Computed values

Task: estimate the SevenNet-0 (machine-learned potential) result for ZrTaC (P21/m) (remark: doubtful: the cell is unstable against strain in DFT).
Answer: isotropic shear modulus μ (Hill approximation) 60.07 GPa, modulus of elasticity (Hill average) 164.3 GPa, Poisson's ratio (Voigt–Reuss–Hill average) 0.367, longitudinal sound velocity v_l (polycrystalline) 5.285 km s⁻¹, polycrystalline transverse sound velocity 2.419 km s⁻¹ and Debye characteristic temperature from elastic data 326.8 K

Q: What does MACE-MPA-0 (machine-learned potential) give for LaPtGe2Si (No. 107)?
A: The isotropic shear modulus μ (Hill approximation) is 44.56 GPa, the modulus of elasticity (Hill average) is 116.8 GPa, the elastic constant C11 is 154.7 GPa, the elastic constant C12 is 68.70 GPa, the elastic constant C13 is 77.91 GPa and the elastic constant C33 is 169.8 GPa.

Task: estimate the PBEsol result for GaAl3P3Sb (No. 8) (remark: without LO-TO splitting).
Answer: ω_max(Γ) 420 cm-1

Q: What does PBEsol give for Al3Ga5C2O8 (No. 1)?
A: The bulk modulus K is 118 GPa.

Q: What does r²SCAN+rVV10 give for Ta4CoSi (No. 97) (uniaxial strain ∥ [110]: +1.6%)?
A: The volume is 15.7 Å3/atom.

Q: What does TPSS give for In4PAs2Sb (No. 115)?
A: The E_f is -0.15 eV/atom.

Task: estimate the PET-OMAD-S (machine-learned potential) result for ordered Hf0.5Zr1.5Ag (No. 99).
Answer: wavenumber of the lowest-lying optical phonon at the Brillouin zone centre (negative if imaginary) 65.96 cm-1

Q: What does rVV10 give for hafnium tritelluride (No. 11)?
A: The E_f is -0.55 eV/atom.